{"formula": "NaBa2OsO6", "sg": "Fm-3m", "xc": "r²SCAN", "density [g/cm³]": 6.84, "energy above competing phases [meV/atom]": -81, "cohesive energy [eV/atom]": 5.24, "states at Fermi level [per eV per atom]": 0.38}
{"formula": "monoclinic Al3 Pd1", "sg": "P21/m, #11", "xc": "r²SCAN", "density [g/cm³]": 4.99, "energy above competing phases [meV/atom]": 46, "cohesive energy [eV/atom]": 4.18, "states at Fermi level [per eV per atom]": 0.28, "measured": "Al3 Pd1 (phase not stated): density = 4.583 g/cm³ (X-ray)"}